Q: What does PBE+rVV10L give for h-BN in P6₃/mmc (biaxial ε_∥ = -1.5%, (0001) plane) (remark: doubtful)?
A: The hole mass (harmonic mean over directions) is 0.912 m_e.

Task: estimate the DFT-PBE result for ZrTiO4 in I41/amd (+1.5% biaxial strain in the (100) plane, other dimensions held).
Answer: hole mass (harmonic mean over directions) 3.040 m_e, energy relative to the unstrained cell 7.040 meV/atom and mean in-plane stress, positive in tension 6.022 GPa